With r2SCAN+SOC, we obtain for CrPd₆Sb (P4/mmm, #123) an orbital moment per Cr atom (M ∥ c) of 0.018 Bohr magnetons and an orbital moment per Cr atom (M ∥ a) of 0.016 Bohr magnetons.

Calculations on CoNi14Zn (Amm2) with r2SCAN+SOC yield a μ_orb of Co (spins ∥ b) of 0.074 Bohr magnetons.

Calculations on MnNiAl₂ (P4/mmm, #123) with r2SCAN+SOC yield an orbital moment per Mn atom (M ∥ c) of 0.018 Bohr magnetons and an orbital moment per Mn atom (M ∥ a) of 0.012 Bohr magnetons.

With r2SCAN+SOC, we obtain for FeGa(BO₃)₂ (R3̄, #148) a μ_orb of Fe (spins ∥ [−0.02 1 0.01]) of 0.015 Bohr magnetons and a μ_orb of Fe (spins ∥ [1 0.49 0.18]) of 0.015 Bohr magnetons.

With r2SCAN+SOC, we obtain for Fe₃Al (P2/m, #10) a μ_orb of Al (spins ∥ [1 0 0.45]) of -0.002 Bohr magnetons and a μ_orb of Al (spins ∥ [1 0 −0.64]) of -0.002 Bohr magnetons.

With r2SCAN+SOC, we obtain for Rh₂Pd₃Pt₃ (Immm, #71) an orbital moment per Rh atom (M ∥ a) of 0.072 Bohr magnetons and a μ_orb of Rh (spins ∥ b) of 0.070 Bohr magnetons.

With r2SCAN+SOC, we obtain for CrNi₂Ir (Pmm2, #25) a μ_orb of Cr (spins ∥ b) of 0.010 Bohr magnetons.

With r2SCAN+SOC, we obtain for NaGdF₄ (I4₁/amd, #141) an orbital moment per Gd atom (M ∥ c) of 0.015 Bohr magnetons and an orbital moment per Gd atom (M ∥ a) of 0.015 Bohr magnetons.

With r2SCAN+SOC, we obtain for Hf₂CoB₂ (Cmmm, #65) an orbital moment per Hf atom (M ∥ a) of -0.006 Bohr magnetons and a μ_orb of Hf (spins ∥ b) of 0.004 Bohr magnetons.

With r2SCAN+SOC, we obtain for FePd₄Cu₄ (I4/mmm, #139) an orbital moment per Fe atom (M ∥ c) of 0.047 Bohr magnetons, an orbital moment per Pd atom (M ∥ c) of 0.021 Bohr magnetons and an orbital moment per Fe atom (M ∥ a) of 0.046 Bohr magnetons.

With r2SCAN+SOC, we obtain for MnRhPdGe (I4̄m2, #119) an orbital moment per Mn atom (M ∥ c) of 0.017 Bohr magnetons and an orbital moment per Mn atom (M ∥ a) of 0.022 Bohr magnetons.

Calculations on YFeRh₄Ga₂ (P4/mmm, #123) with r2SCAN+SOC yield an orbital moment per Y atom (M ∥ c) of -0.001 Bohr magnetons, an orbital moment per Fe atom (M ∥ c) of 0.062 Bohr magnetons, an orbital moment per Rh atom (M ∥ c) of 0.017 Bohr magnetons, an orbital moment per Y atom (M ∥ a) of -0.002 Bohr magnetons, an orbital moment per Fe atom (M ∥ a) of 0.059 Bohr magnetons and an orbital moment per Rh atom (M ∥ a) of 0.019 Bohr magnetons.

Calculations on MgZrTi (Cmcm, #63) with r2SCAN+SOC yield a μ_orb of Ti (spins ∥ [1 −0.02 0]) of -0.012 Bohr magnetons and a Ti orbital magnetic moment (spin quantization axis along [140]) of -0.019 Bohr magnetons.

Calculations on Zr₂CoAl₃ (R3̄m, #166) with r2SCAN+SOC yield a μ_orb of Zr (spins ∥ [0.50 1 −0.22]) of -0.005 Bohr magnetons and a μ_orb of Co (spins ∥ [0.50 1 −0.22]) of 0.081 Bohr magnetons.

With r2SCAN+SOC, we obtain for Zr2MnIr3 (R-3m) a μ_orb of Zr (spins ∥ [0.50 1 −0.39]) of -0.008 Bohr magnetons, a μ_orb of Mn (spins ∥ [0.50 1 −0.39]) of 0.052 Bohr magnetons, a μ_orb of Ir (spins ∥ [0.50 1 −0.39]) of 0.000 Bohr magnetons, an orbital moment per Zr atom (M ∥ a) of -0.010 Bohr magnetons, an orbital moment per Mn atom (M ∥ a) of 0.084 Bohr magnetons and an orbital moment per Ir atom (M ∥ a) of 0.010 Bohr magnetons.

Calculations on FeNiP₄ (P2/m, #10) with r2SCAN+SOC yield a μ_orb of Fe (spins ∥ [−0.09 0 1]) of 0.009 Bohr magnetons.